PBEsol run on Ca2VO4, (010) film, film thickness ~14 Å, plane indexed on the ordered lattice finished: net spin moment = 0.14 μB per atom
r2SCAN run on Rb2NaRuF6(110) slab (space group Fm-3m), t_film = 12.0 Å finished: net spin moment = 0.10 μB per atom
r2SCAN run on V2CdCl6 (space group C2/m) (remark: not the ground state) finished: net spin moment = 0.67 μB per atom
PBEsol run on MnRh2Ga (space group Fm-3m), (110) surface, 4.2 Å film (remark: doubtful) finished: net spin moment = 1.05 μB per atom
r2SCAN run on Ti2WCo3Ge3(010) slab (space group Amm2), t_film = 10.5 Å finished: net spin moment = 0.33 μB per atom
r2SCAN run on Co2Pt4Ni3 (space group C2/m) finished: net spin moment = 0.88 μB per atom
SOGGA run on iron(II) tantalate (space group C2/m) finished: net spin moment = 0.44 μB per atom
r2SCAN run on Sr3Co2O4Cl2, (101) film, about 8 Å thick finished: net spin moment = 0.43 μB per atom
r2SCAN run on MnFe6Al5 (space group Cmmm) (remark: doubtful: it relaxed to a cell whose proportions differ from the given one's by over 8%) finished: net spin moment = 1.33 μB per atom
HSEsol run on zircon-type dysprosium vanadate(110) slab, t_film = 5.0 Å finished: net spin moment = 0.83 μB per atom
r2SCAN run on Ni7Cu2(10-10) slab (space group P-62m), t_film = 17.6 Å finished: net spin moment = 0.52 μB per atom
PBEsol run on Fe5As(010) slab (space group Cmmm), t_film = 5.9 Å finished: net spin moment = 1.82 μB per atom